Simulation summary

Formula; Symmetry; System; Method; Computed VBM–CBM gap [eV]
fluorite-type strontium fluoride; -; +2% biaxial strain in the (110) plane; GW (G0W0 from PBE); 10.0
Ge1 Pb1 Rh6; #187; +1.2% biaxial strain in the (0001) plane; GGA-PBEsol; 0.0
HfSiC2; P63mc; +1.5% biaxial strain in the (0001) plane, other dimensions held; HSE06@PBE; 1.9
Mo2 Ta1 W1; #225; -; GGA-PBE; 0.0